DFT results

DFT-LDA gives ordered Mg0.5Hg0.5I(11-20) [R-3m] (10.2 Å film) an ionization energy of 5.90 eV.
DFT-LDA gives a 2D sheet of NbAuS3 [P21/m] (1 layer) an ionization energy of 5.73 eV.
r2SCAN meta-GGA predicts that the (110) surface of Ti2Ni2AlBi [I-42d] (4.1 Å film) has an ionization energy of 4.03 eV.
r2SCAN meta-GGA gives the (10-10) surface of TlCoCl3 [P63/mmc] (5.9 Å film) an ionization energy of 5.87 eV.